DFT results

Crystal & Space group & Case & Theory & Remark & Surface energy σ [J m-2] \\
\hline
GeO4Ti & Cmmm, orthorhombic & (010) surface plane, 9.8-Å-thick slab & rigid-ion Morse (force field) & - & 1.8 \\
hafnium germanate & P2/c, monoclinic & (001) surface plane, 9.9-Å-thick slab & DFT (PBEsol) & - & 1.2 \\
CHfW & P3m1, trigonal & (11-20) surface plane, 6.2-Å-thick slab & DFT (PBE) & - & 3.0 \\
AlB2-type hafnium diboride & - & (11-20) surface plane, 4.7-Å-thick slab & vdW-DF & doubtful: it includes the strain energy of another functional's geometry & 3.3 \\
N5Nb2Ti3 & Immm, orthorhombic & (001) surface plane, 15.2-Å-thick slab & LDA (VWN) & doubtful: it includes the strain energy of another functional's geometry & 3.0 \\
L11 AgPt & R-3m, rhombohedral & (10-10) surface plane, 4.9-Å-thick slab & DFT (PBE) & - & 1.3 \\
manganese antimonide & P6_3/mmc, hexagonal & (11-20) surface plane, 4.0-Å-thick slab & DFT (PBE) & doubtful: it includes the strain energy of another functional's geometry & 0.7 \\
MoW5 & Cmmm, orthorhombic & (010) surface plane, 6.8-Å-thick slab & PET-OMAD-S (machine-learned potential) & - & 3.5 \\
barium selenite & P2_1/m, monoclinic & (100) surface plane, 8.9-Å-thick slab & MACE-MPA-0 (machine-learned potential) & - & 0.5 \\
NiSiTi & P4/nmm, tetragonal & (100) surface plane, 7.2-Å-thick slab & DFT (LDA) & doubtful: it includes the strain energy of another functional's geometry & 2.9 \\
Al2Pd & Fm-3m, cubic & (111) surface plane, 17.2-Å-thick slab & MS2 & doubtful: it includes the strain energy of another functional's geometry & 1.3 \\
GeIrNiSi & Pmm2, orthorhombic & (110) surface plane, 6.8-Å-thick slab & DFT (r2SCAN) & - & 1.0 \\